Within ωB97M-V//ωB97X-D3(BJ), the gas-phase dissociation GaF3(PMe3)⁻ (in loosely held pieces) → GaF3⁻ + PMe3 (remark: not checked against measurements) is found to have a dissociation energy at 0 K of 0.36 eV. the gas-phase dissociation Ru(C2Me2)(CO)3⁺ → Ru(CO)3⁺ + MeC≡CMe (C2Me2: 2-butyne) was studied in ωB97M-V//ωB97X-D3(BJ) (remark: not checked against measurements; far from the other functionals), where its dissociation energy at 0 K equals 1.95 eV. Within ωB97M-V//ωB97X-D3(BJ), the gas-phase dissociation AlH2(SH)⁻ → AlH2 + SH⁻ (remark: not checked against measurements) is found to have a dissociation energy at 0 K of 2.24 eV. loss of NH2⁺ from gaseous GeH2(NH2)⁺ to leave neutral GeH2 was studied in ωB97M-V//ωB97X-D3(BJ) (remark: not checked against measurements), where its dissociation energy at 0 K equals 6.78 eV. Within ωB97M-V//ωB97X-D3(BJ), the gas-phase dissociation MoMeF2⁺ → MoMeF + F⁺ (remark: not checked against measurements) is found to have a dissociation energy at 0 K of 14.41 eV. the gas-phase dissociation SbEtCl2⁻ → SbEtCl + Cl⁻ was studied in ωB97M-V//ωB97X-D3(BJ) (remark: not checked against measurements), where its dissociation energy at 0 K equals 1.48 eV. Within ωB97M-V//ωB97X-D3(BJ), bond cleavage in gaseous Si3H8⁻ yielding SiH(SiH3)2⁻ and a neutral H atom (remark: not checked against measurements; the ion is at best metastable) is found to have a dissociation energy at 0 K of 1.31 eV. Within ωB97M-V//ωB97X-D3(BJ), the gas-phase dissociation AlMe3(OMe2)⁺ → AlMe3 + Me2O⁺ (remark: not checked against measurements) is found to have a dissociation energy at 0 K of 2.73 eV. Within ωB97M-V//ωB97X-D3(BJ), WCl2⁺ formation from gaseous WSCl2⁺ by neutral loss of S (remark: not checked against measurements) is found to have a dissociation energy at 0 K of 5.13 eV. Within ωB97M-V//ωB97X-D3(BJ), the gas-phase dissociation ZrF4(py)⁺ (in loosely held pieces) → ZrF3(py)⁺ + F (py: pyridine) (remark: not checked against measurements) is found to have a dissociation energy at 0 K of 2.21 eV. Within ωB97M-V//ωB97X-D3(BJ), the gas-phase dissociation InEt2Cl⁺ → InEt2⁺ + Cl (remark: not checked against measurements) is found to have a dissociation energy at 0 K of 1.74 eV. formation of the H⁺ fragment ion from gaseous GaHI2⁺ by neutral loss of GaI2 was studied in ωB97M-V//ωB97X-D3(BJ) (remark: not checked against measurements), where its dissociation energy at 0 K equals 7.22 eV. Within ωB97M-V//ωB97X-D3(BJ), loss of NH2⁺ from gaseous ReO2(NH2)⁺ to leave neutral ReO2 (remark: not checked against measurements) is found to have a dissociation energy at 0 K of 6.75 eV. the gas-phase dissociation SOF4⁻ → SF4⁻ + O was studied in ωB97M-V//ωB97X-D3(BJ) (remark: not checked against measurements), where its dissociation energy at 0 K equals 4.50 eV. the gas-phase dissociation SnH3(iPr)⁺ (in loosely held pieces) → SnH3⁺ + iPr was studied in ωB97M-V//ωB97X-D3(BJ) (remark: not checked against measurements), where its dissociation energy at 0 K equals 1.78 eV. Within ωB97M-V//ωB97X-D3(BJ), the gas-phase dissociation SiCl2(NMe2)⁻ → SiCl(NMe2)⁻ + Cl (remark: not checked against measurements) is found to have a dissociation energy at 0 K of 4.83 eV. Within ωB97M-V//ωB97X-D3(BJ), the gas-phase dissociation SH(NEtMe)⁺ → S(NEtMe) + H⁺ (remark: not checked against measurements) is found to have a dissociation energy at 0 K of 8.70 eV. Within ωB97M-V//ωB97X-D3(BJ), the Mo(CO)5⁻ + C2H4 dissociation channel of gas-phase Mo(C2H4)(CO)5⁻ (a loose complex of fragments) (remark: not checked against measurements) is found to have a dissociation energy at 0 K of 0.04 eV. bond cleavage in gaseous SbHF2⁻ yielding SbF2⁻ and a neutral H atom was studied in ωB97M-V//ωB97X-D3(BJ) (remark: not checked against measurements), where its dissociation energy at 0 K equals 2.37 eV. the gas-phase dissociation ZrCpH⁺ → ZrH + Cp⁺ was studied in ωB97M-V//ωB97X-D3(BJ) (remark: not checked against measurements; a ground state's spin is unsure), where its dissociation energy at 0 K equals 7.11 eV. formation of the H⁺ fragment ion from gaseous H2SO4⁺ by neutral loss of HOSO3 (parent molecule: sulfuric acid) was studied in ωB97M-V//ωB97X-D3(BJ) (remark: not checked against measurements), where its dissociation energy at 0 K equals 6.75 eV. Within ωB97M-V//ωB97X-D3(BJ), bond cleavage in gaseous ZrOF2⁻ yielding ZrOF⁻ and a neutral F atom (remark: not checked against measurements) is found to have a dissociation energy at 0 K of 6.63 eV. bond cleavage in gaseous CFClI2⁻ yielding CClI2⁻ and a neutral F atom was studied in ωB97M-V//ωB97X-D3(BJ) (remark: not checked against measurements), where its dissociation energy at 0 K equals 3.80 eV. the gas-phase dissociation MoCl4(NEtMe)⁻ → MoCl4⁻ + NEtMe was studied in ωB97M-V//ωB97X-D3(BJ) (remark: not checked against measurements), where its dissociation energy at 0 K equals 2.47 eV. Within ωB97M-V//ωB97X-D3(BJ), the gas-phase dissociation InMe2(dmae)⁻ (rearranged) → InMe(dmae)⁻ + CH3 (dmae: 2-dimethylaminoethoxo) (remark: not checked against measurements; the ion is at best metastable; a dipole-bound anion wouldn't show in this basis) is found to have a dissociation energy at 0 K of 1.34 eV. Within ωB97M-V//ωB97X-D3(BJ), the gas-phase dissociation Ta(vinyl)Cl4⁻ → Ta(vinyl)Cl3 + Cl⁻ (remark: not checked against measurements) is found to have a dissociation energy at 0 K of 2.51 eV. Within ωB97M-V//ωB97X-D3(BJ), bond cleavage in gaseous GeH2Br2⁻ yielding GeH2Br⁻ and a neutral Br atom (remark: not checked against measurements) is found to have a dissociation energy at 0 K of 2.18 eV. GeCl2I2⁻(g) → GeClI2(g) + Cl⁻(g) was studied in ωB97M-V//ωB97X-D3(BJ) (remark: not checked against measurements), where its dissociation energy at 0 K equals 2.46 eV. Within ωB97M-V//ωB97X-D3(BJ), IrO⁺ formation from gaseous IrO2⁺ by neutral loss of O (remark: not checked against measurements; unsure, as CCSD(T) disagrees; includes a large, rough spin-orbit shift) is found to have a dissociation energy at 0 K of 3.96 eV. Within ωB97M-V//ωB97X-D3(BJ), the dissociation of Mo(O2CH)2⁺ into Mo(O2CH)⁺ and O2CH in the gas phase (remark: not checked against measurements) is found to have a dissociation energy at 0 K of 4.27 eV. loss of NO⁺ from gaseous Fe(CO)2(NO)2⁺ to leave neutral Fe(CO)2(NO) was studied in ωB97M-V//ωB97X-D3(BJ) (remark: not checked against measurements; spin-contaminated), where its dissociation energy at 0 K equals 3.33 eV. Within ωB97M-V//ωB97X-D3(BJ), the gas-phase dissociation TiF4(NHMe2)⁺ (in loosely held pieces) → TiF3(NHMe2) + F⁺ (remark: not checked against measurements) is found to have a dissociation energy at 0 K of 13.90 eV.